Simulation summary

Q: What does r²SCAN+rVV10 give for NaCuO (space group I4/mmm)?
A: The formation enthalpy is -1.10 eV per atom.